Simulation summary

Within DFT-LDA, TiMoRu6 (P4/mmm) (remark: doubtful: it includes the strain energy of another functional's geometry) is found to have a formation energy of -0.1 eV per atom. ZrO<sub>2</sub> (zirconia) (P4<sub>2</sub>/nmc) (+4.5% shear strain between [100] and [001]) was studied in PBEsol0, where its calculated band gap equals 6.4 eV. When unstrained ZrO2 (tetragonal, P42/nmc) is measured, the band gap is 5.8 eV. NbRuPt<sub>2</sub> (P4/mmm) was studied in DFT (PBEsol), where its resistivity at 300 K equals 16 μΩ cm. Cs2SrMnBr6 (Fm-3m) was studied in PBEsol+SOC, where its largest spin moment on one atom equals 4.414 μB and its largest orbital moment on one atom, in size equals 0.011 μB.